DFT results

Y$_{4}$TeS$_{3}$ (P6$_{3}$/mmc) by r2SCAN meta-GGA => reflectivity (450 nm) 28 %, reflectivity (550 nm) 62 %, reflectivity (633 nm) 75 %, reflectivity (650 nm) 76 %
TiNb$_{3}$ (Fm-3m) by r2SCAN meta-GGA => reflectivity (450 nm) 53 %, reflectivity (550 nm) 51 %, reflectivity (633 nm) 56 %, reflectivity (650 nm) 57 %
Sc$_{4}$Ni$_{2}$InGe$_{4}$ (C2/m) by r2SCAN meta-GGA => reflectivity (450 nm) 46 %, reflectivity (550 nm) 48 %, reflectivity (633 nm) 50 %, reflectivity (650 nm) 51 %
Ca2Zn5Ge3 (P-4m2) by r2SCAN meta-GGA => reflectivity (450 nm) 64 %, reflectivity (550 nm) 57 %, reflectivity (633 nm) 62 %, reflectivity (650 nm) 62 %
Ba$_{3}$Ni$_{4}$Ga$_{4}$ (I-43m) by r2SCAN meta-GGA => reflectivity (450 nm) 49 %, reflectivity (550 nm) 57 %, reflectivity (633 nm) 54 %, reflectivity (650 nm) 53 %
In$_{3}$SbTe$_{2}$ (Immm) by r²SCAN+rVV10 => reflectivity (450 nm) 62 %, reflectivity (550 nm) 57 %, reflectivity (633 nm) 49 %, reflectivity (650 nm) 47 %
Y$_{6}$SnSb$_{5}$ (C2/m) by r²SCAN+rVV10 => reflectivity (450 nm) 36 %, reflectivity (550 nm) 33 %, reflectivity (633 nm) 34 %, reflectivity (650 nm) 34 %
pyrite-type PtBi2 (Pa-3) by r²SCAN+rVV10 => reflectivity (450 nm) 67 %, reflectivity (550 nm) 65 %, reflectivity (633 nm) 63 %, reflectivity (650 nm) 63 %